Simulation summary

According to r2SCAN meta-GGA, tetragonal Sc₅MgRu₄ in #123 has an energy of formation of -0.52 eV/atom.
At the r2SCAN meta-GGA level, rhombohedral CaAu₈Sn₃ in #160 shows an energy of formation of -0.17 eV/atom.
At the r2SCAN meta-GGA level, ScHf2Pd2 in P4/mbm shows an energy of formation of -0.55 eV/atom.
At the r2SCAN+rVV10 level, Tl3YSn2Se6 in C2/m shows an energy of formation of -0.82 eV/atom.
According to r2SCAN+U, BaFeF5 in P21/c has an energy of formation of -3.36 eV/atom.
According to r2SCAN meta-GGA, trigonal Gd₂PdPt₃Sn₂ in #156 has an energy of formation of -1.00 eV/atom.
According to r2SCAN+rVV10, triclinic C₁₀H₂₀O₇ in #2 has an energy of formation of -0.52 eV/atom.
At the r2SCAN meta-GGA level, V3Rh3Pt2 in Pmmm shows an energy of formation of -0.51 eV/atom.
At the r2SCAN meta-GGA level, rhombohedral Hf₃Pd₂Al₇ in #166 shows an energy of formation of -0.65 eV/atom.
At the r2SCAN meta-GGA level, trigonal Zr₄In₂BN in #164 shows an energy of formation of -0.88 eV/atom.
According to r2SCAN meta-GGA, LaFe2Ga8 in Pbam has an energy of formation of -0.30 eV/atom.
At the r2SCAN meta-GGA level, orthorhombic LaSe₂F in #74 shows an energy of formation of -2.43 eV/atom.